At the r2SCAN level, SrMgAsH (P3m1) shows a largest coupling k² of a plate's longitudinal thickness vibration of 37.2 %, a largest longitudinal piezoelectric strain coefficient d of 70.8 pC/N, a largest longitudinal piezoelectric stress coefficient of 1.81 C/m², a largest transverse coefficient e31,f of a clamped film of 1.47 C/m², a largest longitudinal piezoelectric voltage coefficient g of 238.8 mV m/N and a largest harvesting figure e31,f²/ε of 12.5 GPa.

According to r2SCAN, monoclinic Cd₃KCsO₄ (Cm, monoclinic) has a largest coupling k² of a plate's longitudinal thickness vibration of 1.9 %, a largest longitudinal piezoelectric strain coefficient d of 9.9 pC/N, a largest longitudinal piezoelectric stress coefficient of 0.38 C/m², a largest longitudinal piezoelectric voltage coefficient g of 93.5 mV m/N, a hydrostatic piezoelectric coefficient of 3.8 pC/N and a largest piezoelectric shear coefficient of any cut of 24.0 pC/N.

At the r2SCAN level, Ag3SI (R3) shows a largest coupling k² of a plate's longitudinal thickness vibration of 1.1 %, a largest longitudinal piezoelectric strain coefficient d of 11.1 pC/N, a largest longitudinal piezoelectric stress coefficient of 0.30 C/m², a largest longitudinal piezoelectric voltage coefficient g of 85.3 mV m/N, a hydrostatic piezoelectric coefficient of 4.0 pC/N and a largest piezoelectric shear coefficient of any cut of 22.2 pC/N.

At the r2SCAN level, orthorhombic GaMg₂CaN₃ (Imm2, orthorhombic) shows a largest coupling k² of a plate's longitudinal thickness vibration of 1.5 %, a largest longitudinal piezoelectric strain coefficient d of 4.3 pC/N, a largest longitudinal piezoelectric stress coefficient of 0.58 C/m², a largest longitudinal piezoelectric voltage coefficient g of 36.5 mV m/N, a hydrostatic piezoelectric coefficient of 0.4 pC/N and a largest piezoelectric shear coefficient of any cut of 10.1 pC/N.

At the r2SCAN level, trigonal MgCaAsH (P3m1, trigonal) shows a largest coupling k² of a plate's longitudinal thickness vibration of 64.7 %, a largest longitudinal piezoelectric strain coefficient d of 216.5 pC/N, a largest longitudinal piezoelectric stress coefficient of 2.26 C/m², a largest transverse coefficient e31,f of a clamped film of 3.08 C/m², a largest longitudinal piezoelectric voltage coefficient g of 336.2 mV m/N and a largest harvesting figure e31,f²/ε of 21.7 GPa.